Computed values

[TASK] Cu2MgSiSeSTe2 in Cm, No. 8 (remark: doubtful): harmonic mean of the directional hole effective masses = 0.593 m₀
[AM05] ordered Hf0.75Zr0.25O2 in Pm, No. 6: harmonic mean of the directional hole effective masses = 1.092 m₀
[rSCAN] SrNiH6 in R-3m, No. 166: harmonic mean of the directional hole effective masses = 0.531 m₀
[mBJ] RbInO2 in R3m, No. 160 (remark: doubtful): harmonic mean of the directional hole effective masses = 2.207 m₀
[DFT-PBEsol] CsRhTe2 in R-3m, No. 166: harmonic mean of the directional hole effective masses = 0.239 m₀, VRH shear modulus G = 24.45 GPa, polycrystalline Young's modulus (Hill) = 62.39 GPa, single-crystal elastic constant C11 = 99.38 GPa, single-crystal elastic constant C12 = 31.78 GPa
[DFT (LDA)] Cs2RbI3 in P-3m1, No. 164: harmonic mean of the directional hole effective masses = 0.914 m₀
[optB88-vdW] ordered Ba0.25Sr0.5Ca0.25Se0.5S0.5 in P2/m, No. 10: harmonic mean of the directional hole effective masses = 0.461 m₀, ΔE_mix vs. P2/m BaSr2CaSe4 and P2/m BaSr2CaS4 = 23.25 meV/atom
[r²SCAN-L] PbIn4P4Se in R3m (remark: doubtful): harmonic mean of the directional hole effective masses = 0.301 m₀
[DFT-r2SCAN] Sc2YN3 in Pmmn, No. 59: harmonic mean of the directional hole effective masses = 0.359 m₀, VRH shear modulus G = 147.8 GPa, polycrystalline Young's modulus (Hill) = 353.6 GPa, ν (Hill average) = 0.197, longitudinal sound speed in the polycrystalline material = 8.963 km s⁻¹
[SG4] Rb2AuF in R-3m: harmonic mean of the directional hole effective masses = 1.870 m₀
[DFT-r2SCAN] MgTiSe3 in R-3, No. 148: harmonic mean of the directional hole effective masses = 0.359 m₀
[mBEEF] ordered CdSiP0.5Sb1.5 in C2, No. 5: harmonic mean of the directional hole effective masses = 0.140 m₀
[DFT-r2SCAN] Li2MnSnSe4 in I-4: harmonic mean of the directional hole effective masses = 0.846 m₀, highest spin magnetic moment among all atomic sites = 4.414 Bohr magnetons
[DFT-r2SCAN] YAsO3 in R3m, No. 160 (remark: doubtful): harmonic mean of the directional hole effective masses = 2.954 m₀
[DFT-PBEsol] Na2Bi2O2SSe in P4mm: harmonic mean of the directional hole effective masses = 0.682 m₀
[DFT (LDA)] Mg3SnSe4 in I-42m, No. 121: harmonic mean of the directional hole effective masses = 0.716 m₀
[DFT (LDA)] CdAlGaSe3Te in P1, No. 1: harmonic mean of the directional hole effective masses = 0.342 m₀
[PBEsol+D3(BJ)] ordered Ga0.25Al0.75As0.5Sb0.5 in Cm, No. 8: harmonic mean of the directional hole effective masses = 0.169 m₀
[r²SCAN+D3(BJ)-ATM] MgAg2GeSe4 in I-4, No. 82: harmonic mean of the directional hole effective masses = 0.379 m₀
[HLE17] LiRhS2 in P-3m1, No. 164: harmonic mean of the directional hole effective masses = 1.561 m₀
[DFT-PBEsol] CaBePH in P3m1, No. 156: harmonic mean of the directional hole effective masses = 0.354 m₀, VRH shear modulus G = 62.66 GPa, polycrystalline Young's modulus (Hill) = 147.0 GPa, single-crystal elastic constant C11 = 193.9 GPa, single-crystal elastic constant C12 = 45.24 GPa
[MS2] LiGeP in P3m1: harmonic mean of the directional hole effective masses = 0.552 m₀
[r²SCAN+D4] Ag2AlGaS3Te in P1 (remark: doubtful): harmonic mean of the directional hole effective masses = 0.477 m₀
[LDA+U] LiTaO2 in P63/mmc, No. 194: harmonic mean of the directional hole effective masses = 0.626 m₀